crystal & space group & case & theory & remark & result \\
\hline
Ti2V13W12 & I4/mmm & near pair & TM & doubtful: it includes the strain energy of another functional's geometry & interaction energy of the pair (negative for attraction) -0.037 eV \\
CaGa2SiN4 & I-42m & - & GGA-PBEsol & - & lowest optical phonon at the zone centre (negative if imaginary) 191.9 cm⁻¹ \\
W2MoSe2Te4 & P-6m2 & Nb substitutional on Mo (Nb_Mo), sublattice concentration 1/4 & M11 & - & calculated gap between filled and empty levels 0.000 eV \\
rock-salt cadmium selenide & - & Li substitutional on Cd (Li_Cd), sublattice concentration 1/16 & GGA-PBEsol & - & substitution energy -0.7 eV \\
Ti5Si3O & P6_3/mcm & - & r2SCAN meta-GGA & - & lattice constant a 7.407 Å; lattice constant c 5.123 Å \\
(100)-oriented Sc2Ru3In surface & Cmmm & 4.4 Å thick layer & MS-B86bl & - & work function 3.8 eV \\
magnesium metasilicate post-perovskite & - & As substitutional on Si (As_Si), sublattice concentration 1/12 & r2SCAN meta-GGA & - & net spin moment of the cell 1 μB; largest spin moment on one atom 0.250 μB \\
SnZrCl6 & R-3 & Cu substitutional on Sn (Cu_Sn), sublattice concentration 1/4 & GGA-PBEsol & - & net spin moment of the cell 1 μB; largest spin moment on one atom 0.473 μB \\
La5NiTe2 & Pbam & (010) surface, 6.3 Å film & HSE06 hybrid DFT & - & calculated band gap 0.0 eV \\
NbSn2S6 & R-3 & isolated sheet, 2-layer & HSE06+D3(BJ) & - & density of states within about 0.2 eV of the Fermi level 0.186 states/eV per atom \\
CsAgBiCl6 & C2 & - & SevenNet-0 (machine-learned potential) & - & shear modulus (Hill average) 5.62 GPa; Young's modulus (Hill average) 14.58 GPa; Poisson's ratio (Hill average) 0.297; longitudinal speed of sound in a polycrystal 2.469 km/s; transverse speed of sound in a polycrystal 1.327 km/s; elastic Debye temperature 130.9 K \\
(11-20)-oriented TiAuAl surface & P-6m2 & 4.3 Å thick layer & r2SCAN+SOC & - & work function 4.7 eV \\
Cs2TeCl4Br2 & I4/mmm & (100) surface, 15.1 Å film & DFT-LDA & - & calculated smallest direct gap 2.519 eV \\
(110)-oriented ZrCo2Al surface & Fm-3m & 4.2 Å thick layer & DFT-LDA & doubtful: it includes the strain energy of another functional's geometry & surface energy 2.1 J/m2 \\
silver chromium thiophosphate (AgCrP2S6) & P2/c & Hg substitutional on Ag (Hg_Ag), sublattice concentration 1/4 & rVV10 & not the ground state & substitution energy 0.5 eV \\
CoGe & Pnma & (100) surface, 5.4 Å film & HSE06 hybrid DFT & doubtful: the cells may be in different spin or electronic states, so their differences needn't come from the stated change & net moment 0.8 μB/atom \\